Simulation summary

[r2SCAN with spin–orbit coupling] hexagonal Al9Mn2Ca (P6/mmm): magnetocrystalline anisotropy constant = 0.041 MJ/m³, magnetocrystalline energy = 0.026 meV per magnetic atom
[r2SCAN+rVV10] triclinic PaAuI6 (P-1), 197Au Mössbauer spectroscopy: quadrupole splitting (QS) at the Au site = -3.52 mm/s, Au-site Vzz = -32.9 ×10²¹ V/m², ηQ(Au) = 0.23
[r2SCAN with spin–orbit coupling] orthorhombic Pt2VNb (Cmmm): magnetocrystalline anisotropy constant = 1.02 MJ/m³, magnetocrystalline energy = 0.39 meV per magnetic atom
[r2SCAN with spin–orbit coupling] FeIr2 (C2/m): orbital moment μL of Fe for b-axis magnetisation = 0.092 μ_B, m_orb(Fe) for M ∥ [1 0 −0.16] = 0.110 μ_B
[r2SCAN with spin–orbit coupling] CuNiSe4 (P21/c): magnetocrystalline anisotropy constant = 0.029 MJ/m³, magnetocrystalline energy = 0.020 meV per magnetic atom
[r2SCAN with spin–orbit coupling] rhombohedral Fe9Hf2Y (R-3m): orbital moment per Hf atom (M ∥ c) = -0.059 μ_B, mL(Y) with spins along the a direction = -0.007 μ_B
[r2SCAN with HSE06 band edges] LiNbO3-type zinc metagermanate, Cl_O center, in the growth regime where the defect forms most readily (remark: further charges may be stable): formation energy ΔEf with the Fermi level at the center of the bandgap = 1.97 eV
[r2SCAN+rVV10 shifted to the HSE06 gap] trigonal NbHgCsCl6 (P312): refractive index at 589 nm = 0.76